- GaAu₆Mg₂ [P4₂/mnm]: r²SCAN states at the Fermi level per eV per atom of its element (Au 5d) 0.057, states at the Fermi level per eV per atom of its element (Ga 4s) 0.084, states at the Fermi level per eV per atom of its element (Ga 4p) 0.36
- CuNiLaGe₂ [P4/nmm]: r²SCAN states at the Fermi level per eV per atom of its element (La 5d) 0.46, states at the Fermi level per eV per atom of its element (La 4f) 0.087, states at the Fermi level per eV per atom of its element (Ni 3d) 0.47, states at the Fermi level per eV per atom of its element (Cu 3d) 0.11, states at the Fermi level per eV per atom of its element (Ge 4s) 0.042, states at the Fermi level per eV per atom of its element (Ge 4p) 0.32
- WSc₂C₃ [Pbam]: r²SCAN states at the Fermi level per eV per atom of its element (Sc 3d) 0.46, states at the Fermi level per eV per atom of its element (W 5d) 0.65, states at the Fermi level per eV per atom of its element (C 2p) 0.13
- Ti2PdCu3Al2 [P-4m2]: r²SCAN states at the Fermi level per eV per atom of its element (Ti 3d) 0.71, states at the Fermi level per eV per atom of its element (Pd 4d) 0.14, states at the Fermi level per eV per atom of its element (Cu 3d) 0.069, states at the Fermi level per eV per atom of its element (Al 3p) 0.17